First-principles data

Within r2SCAN, the W$_{Nb}$ defect in potassium niobium oxide (KNbO$_3$) (space group Amm2, no. 38) (under -1% of biaxial strain in the (100) plane, 25% W) (remark: doubtful: the moment doesn't fit the electron count, so bands are partly filled on this k-mesh) is found to have a total magnetization of the cell of 0.617 μB and a largest single-site spin moment (m$_{max}$) of 0.218 μB. Within HSE06@PBE, the neutral Al$_{In}$ defect in indium aluminum nitride (InAlN$_2$) (space group P3m1, no. 156) (36-atom cell) is found to have a calculated maximum gap around the Fermi energy of 2.106 eV and a calculated ε(lowest unoccupied) − ε(highest occupied) of 2.106 eV. As measured, Al0.5In0.5N (alloy, wurtzite, P63mc) has an optical gap of 2.56 eV (film, sputtered on sapphire, degenerate n-type 10^20-10^21 cm-3, Burstein-Moss shifted). Within LDA, a neutral Zr vacancy (site 2 of 2) in HfZr3O8 (space group Amm2) (24-atom cell) (remark: doubtful: the moment doesn't fit the electron count, so bands are partly filled on this k-mesh) is found to have a total magnetization of the cell of 2.125 μB and a largest single-site spin moment (m$_{max}$) of 0.522 μB. The (110) surface of Pt2CdZn (space group P4/mmm) (6.1 Å film) was studied in r2SCAN, where its surface energy γ equals 1.46 J/m². The (001) face of B1 SiC (8.1 Å film) was studied in r2SCAN (remark: doubtful: it includes the strain energy of another functional's geometry), where its surface energy γ equals 1.49 J/m². In the lab, SiC (phase not stated) shows a mean surface energy of 2.8 J/m² (ceramic). Within PBE, the (100) face of AuPS$_4$ (space group I-4, no. 82) (6.6 Å film) is found to have an ionization potential of 6.20 eV. Within PBEsol+D3(BJ)+SOC, copper selenide (CuSe) (space group P4/nmm, no. 129) is found to have a DOS within ~0.2 eV of E$_F$ of 0.669 states/eV per atom and an avg. Fermi velocity v$_F$ of 4.721 10⁵ m/s. A two-dimensional crystal of BN (space group Fmm2, no. 42) (5 layers) was studied in rev-vdW-DF2, where its ionization potential equals 5.86 eV. Within rev-vdW-DF2, a sheet of Bi2S3 (space group R-3m) (3 layers) is found to have an ionization potential of 6.23 eV. A two-dimensional crystal of WSTe (space group P6$_3$mc, no. 186) (2 layers) was studied in vdW-DF-cx (remark: doubtful), where its EA equals 3.17 eV. Within PBEsol, titanium palladium germanide (TiPdGe) (space group P-62m, no. 189) (remark: doubtful: it includes the strain energy of another functional's geometry) is found to have an E$_{form}$ of -0.71 eV per atom. Hf$_2$SnGeO$_8$ (space group Immm, no. 71) was studied in MACE-MPA-0 (machine-learned potential), where its polycrystalline shear wave velocity equals 3.455 km s⁻¹ and its θ$_D$^el equals 501.6 K. A neutral Se vacancy in wurtzite ZnSe (space group P63mc) (36-atom cell, Se-rich) was studied in PBEsol, where its E$_{form}$ equals 3.52 eV. Within PET-OMat-S (machine-learned potential), the (010) face of SnGe$_4$Si (space group Imm2, no. 44) (8.2 Å film, hydrogen-capped) is found to have an excess energy per unit surface area vs. the bulk and free H$_2$ molecules of 0.238 J/m². Within PBE+D3(BJ), In$_3$GaTeSe$_3$ (space group P3m1, no. 156) is found to have an elastic tensor component C$_{13}$ of 13.02 GPa, an elastic tensor component C$_{33}$ of 34.75 GPa and an elastic tensor component C$_{44}$ of 10.78 GPa. Si$_2$GeSn (space group Pm, no. 6) (under +1.5% of biaxial strain in the (010) plane ({11-20} on the underlying hexagonal axes)) was studied in LDA, where its calculated ε(lowest unoccupied) − ε(highest occupied) equals 0.000 eV.